elemental silicon, Ga-In pair (GaSi–InSi), most stable geometry for each charge state / HSE06 hybrid DFT (remark: the pair may not be bound; a charge isn't stable at this strain) / change in defect formation energy at -2% biaxial strain in the (001) plane, most favorable orientation, charge state -2, Fermi level at the VBM 22 meV / change in defect formation energy at +2% biaxial strain in the (001) plane, most favorable orientation, charge state -2, Fermi level at the VBM -571 meV / change in defect formation energy at -1% strain under uniaxial stress along [110] for charge state -2, most favorable orientation, Fermi level at the VBM -99 meV / change in defect formation energy at +1% strain under uniaxial stress along [110] for charge state -2, most favorable orientation, Fermi level at the VBM -135 meV